Calculated properties

According to r2SCAN+rVV10, AlN(0001), with OH on three in four of the top Al atoms and H2O on the rest, after adsorbing 2.0 HF per nm² (1.00 nm² cell) (remark: a rebuilt layer, which a real surface needn't reach; from a provisional projection; the polar slab has an unscreened field; the starting surface has a lower form) has a baseline mean ICOHP per surviving N–Al back bond, prior to modification, surface N that goes on to bond 1 added H of -5.66 eV and a ⟨ICOHP⟩ of intact N–Al backbonds, after modification, surface N with 1 added H of -5.48 eV.